Simulation summary

Compound, Symmetry, System, Functional, Remark, Result
CsGe2Br5, P1, window: 150 450, hybrid DFT (HSE06), relaxed again to an a axis 8% longer than its try's, "position of the strongest Raman peak between 150 and 450 cm⁻¹ (HSE06) 150 cm⁻¹; frequency of the highest optical mode at Γ calculated with the HSE06 hybrid functional, neglecting LO–TO splitting 231 cm⁻¹"
Na2ZnSnS4, I-42m, window: 150 450, hybrid DFT (HSE06), -, "position of the strongest Raman peak between 150 and 450 cm⁻¹ (HSE06) 345 cm⁻¹; absolute Raman efficiency of the dominant line in the 150 to 450 cm⁻¹ window at the HSE06 level 1957.5 10⁻⁹ per cm and steradian; total Raman scattering efficiency in the 150–450 cm⁻¹ range (HSE06, LO modes excluded) 2964.0 10⁻⁹ per cm and steradian; area of the most intense Raman band in the 150–450 cm⁻¹ range as a percentage of the full-spectrum area (HSE06) 59 %; frequency of the highest optical mode at Γ calculated with the HSE06 hybrid functional, neglecting LO–TO splitting 383 cm⁻¹"